clean W(110), reaction MoF6 → MoF5* + F* at a full inhibitor layer of pyridine (bound by pyridine → C5H4N* + ½ H2; 4.7 per nm²), less one molecule per cell,, lateral cell area 1.48 nm², under 10 Pa of gas / transition-state theory on r2SCAN+rVV10 (remark: not checked against measurements; from a constrained structure, not a true saddle; the inhibitors move aside, over an unknown barrier; the rate leaves out the wait in a deeper state, so may be far too fast; the top may be a constrained point on the way into the layer; with estimated vibrations) / log10 of the back-reaction rate constant in s⁻¹ at 400 °C 1.2 / log10 γ (γ = reaction probability per collision) at 400 °C 0.0
bare (100) face of TiN, reaction WF6 → WF5* + F* at a full inhibitor layer of acetylacetone (enol) (bound by Hacac → C5H7O2* + ½ H2; 3.4 per nm²), lateral cell area 1.78 nm², under 10 Pa of gas / transition-state theory on r2SCAN+rVV10 (remark: not checked against measurements; a product has no bond to the surface, and might desorb; each molecule is taken to wait as the bound ion; its electronic state is in doubt; with estimated vibrations) / log10 of the back-reaction rate constant in s⁻¹ at 400 °C 1.9
non-crystalline HfO2 with 6.7 surface OH groups per square nanometer, reaction O-H* + HfCp(OMe)3 → O-Hf(C5H5)(OMe)2* + MeOH (HfCp(OMe)3 = (cyclopentadienyl)trimethoxohafnium), lateral cell area 1.19 nm², under 10 Pa of gas / transition-state theory on ωB97M-V//r2SCAN+rVV10 (remark: r2SCAN+rVV10 missed its lab check on sticking probabilities; includes a surface proton's move; one patch of a glass that a learned potential made) / log10 of the back-reaction rate constant in s⁻¹ at 250 °C 12.9
clean Ru(0001), reaction MoO2Cl2 → MoO2Cl* + Cl* at a full inhibitor layer of acetic acid (bound by AcOH → C2H3O2* + ½ H2; 7.6 per nm²), lateral cell area 1.57 nm², under 10 Pa of gas / transition-state theory on rev-vdW-DF2//r2SCAN+rVV10 (remark: not checked against measurements; the inhibitors move aside, over an unknown barrier; with estimated vibrations) / log10 of the back-reaction rate constant in s⁻¹ at 400 °C 7.8
clean Mo(110), reaction MoOCl4 → MoOCl3* + Cl* at a full inhibitor layer of acetic acid (bound by AcOH → C2H3O* + O* + ½ H2; 3.9 per nm²), lateral cell area 1.54 nm², under 10 Pa of gas / transition-state theory on rev-vdW-DF2//r2SCAN+rVV10 (remark: not checked against measurements; from a constrained structure, not a true saddle; other bonds change too; with estimated vibrations) / log10 of the back-reaction rate constant in s⁻¹ at 400 °C 2.8